First-principles data

Calculations on hexagonal YHfB4 in P6/mmm with DFT-PBEsol yield a frequency of the lowest Γ-point optical mode (negative values denote imaginary frequencies) of 172.6 cm⁻¹, a basal-plane resistivity due to electron-phonon scattering at room temperature of 6.840 μΩ·cm, a λ_e-ph of 0.254 and a mean free path of electrons at room temperature of 17.41 nm.
With DFT-r2SCAN, we obtain for tetragonal CoPb2 in I4/mcm a volumetric mass density of 12.69 g cm⁻³, an average nearest-neighbour interatomic distance of 2.836 Å, a cell parameter a of 6.613 Å, a c-axis lattice parameter of 5.666 Å and a Pb–neighbour distance averaged over the 15 closest atoms of 3.285 Å.
Calculations on orthorhombic HfW3B4 in Pmm2 with DFT-r2SCAN yield a volume of 10.9 A^3/atom.
With DFT-r2SCAN, we obtain for tetragonal La2Cr4Si3GeC2 in I4mm a volume of 15.2 A^3/atom.